CsLi7(P2O7)2 (P-1, triclinic); r2SCAN; stiffness coefficient c24 -1.5 GPa; stiffness coefficient c25 -2.7 GPa; stiffness coefficient c26 0.9 GPa; stiffness coefficient c34 -5.4 GPa; stiffness coefficient c35 -5.7 GPa; stiffness coefficient c36 4.5 GPa
BiIn2AlS6 (C2/c, monoclinic); r²SCAN+rVV10; stiffness coefficient c44 6.4 GPa; stiffness coefficient c55 20.3 GPa; stiffness coefficient c66 15.2 GPa; stiffness coefficient c15 -0.3 GPa; stiffness coefficient c25 0.1 GPa; stiffness coefficient c35 -0.8 GPa
C10H10F2S2 (P-1, triclinic); r²SCAN+rVV10; stiffness coefficient c24 0.4 GPa; stiffness coefficient c25 -0.3 GPa; stiffness coefficient c26 -2.3 GPa; stiffness coefficient c34 2.0 GPa; stiffness coefficient c35 -1.1 GPa; stiffness coefficient c36 0.9 GPa
WPd2Pt2 (C2/m, monoclinic); r2SCAN; stiffness coefficient c44 132 GPa; stiffness coefficient c55 93.2 GPa; stiffness coefficient c66 146 GPa; stiffness coefficient c15 33.7 GPa; stiffness coefficient c25 -4.0 GPa; stiffness coefficient c35 -32.3 GPa
HfTiN (P3m1, trigonal); r2SCAN; stiffness coefficient c11 358 GPa; stiffness coefficient c12 52.1 GPa; stiffness coefficient c13 95.2 GPa; stiffness coefficient c33 371 GPa; stiffness coefficient c44 49.6 GPa; stiffness coefficient c14 44.3 GPa
Sr2Rh2Al3 (C2/m, monoclinic); r2SCAN; stiffness coefficient c46 4.5 GPa
MoCrIr2 (Pmm2); r2SCAN; stiffness coefficient c11 578 GPa; stiffness coefficient c12 138 GPa; stiffness coefficient c13 149 GPa; stiffness coefficient c22 519 GPa; stiffness coefficient c23 175 GPa; stiffness coefficient c33 510 GPa
Nb2Ni3Ru3 (Pmmm); r2SCAN; stiffness coefficient c11 381 GPa; stiffness coefficient c12 175 GPa; stiffness coefficient c13 221 GPa; stiffness coefficient c22 362 GPa; stiffness coefficient c23 200 GPa; stiffness coefficient c33 357 GPa